Simulation summary

Q: What does DFT (r2SCAN) give for SrCrO2 (P4/mmm) (start: r²SCAN)?
A: The r²SCAN bandgap before the G₀W₀ correction is 0.63 eV.

Task: estimate the DFT (r2SCAN) result for FeCrRh2O6 (R3) (start: r²SCAN).
Answer: r²SCAN bandgap before the G₀W₀ correction 0.79 eV

Q: What does DFT (r2SCAN) give for KNaNi2O4 (C2/m) (start: r²SCAN)?
A: The r²SCAN bandgap before the G₀W₀ correction is 0.63 eV.

Task: estimate the DFT (r2SCAN) result for manganese chromite (MnCr2O4) (Fd-3m).
Answer: r²SCAN bandgap before the G₀W₀ correction 2.17 eV

Q: What does DFT (r2SCAN) give for tusionite (MnSn(BO3)2) (start: r²SCAN)?
A: The r²SCAN bandgap before the G₀W₀ correction is 2.53 eV.

Task: estimate the DFT (r2SCAN) result for Li2CrVO4 (C2/m) (start: r²SCAN).
Answer: r²SCAN bandgap before the G₀W₀ correction 0.54 eV